Crystal  System  Functional  Remark  ⁶⁷Zn quadrupolar coupling constant C_Q [MHz]  η_Q
low-density amorphous InGaZnO4 (5.53 g/cm³)  Zn atom (bonded to 5 O; 2.48 Å from the defect) at interstitial H (charge -1; as a hydroxyl; nearest metals Ga at 2.4 Å, Zn at 2.5 Å, In at 3.1 Å, Ga at 3.4 Å and Zn at 3.6 Å)  r2SCAN  such values missed their lab check; a learned potential made the glass; metals trap two of the electrons, and in HSE06 such forms are almost never as stable as charge +1; includes a lasting rearrangement of the glass  -17.2  0.15